Computed values

Q: What does PBE give for AlIn2P2As (space group Imm2)?
A: The mean atomic volume is 25 Å³ per atom.

Q: What does LDA give for Zn6K2O7 (space group P42/mnm) (remark: doubtful: the cells may differ in a second way, such as a distortion that only some of them made, so their differences needn't come from the stated change)?
A: The theoretical bandgap energy is 0.8 eV.